Calculated properties

[r2SCAN+SOC] Ba4Bi2S [C2/m], (010) face, slab thickness = 9.6 Å: VBM depth below vacuum = 2.13 eV